First-principles data

| Crystal | Case | Functional | Result |
|---|---|---|---|
| Hf(NEt2)4 adsorbed on bare W(110) | coverage 0.67 × 10¹⁴ cm⁻², molecular state | vdW-DF2 | shortest N-W bond length between adsorbate and surface 2.52 Å |
| benzotriazole adsorbed on bare monoclinic WO3(001) | coverage 0.92 per nm², intact | r²SCAN+rVV10 | shortest N-W bond length between adsorbate and surface 2.36 Å; length of the shortest N-H···O H-bond, measured from the adsorbate H atom to the acceptor 1.74 Å; largest change in nitrogen-hydrogen bond length on adsorption 0.021 Å; largest change in d(N–N) from the free to the adsorbed molecule -0.014 Å; largest change in carbon-nitrogen bond length on adsorption -0.014 Å |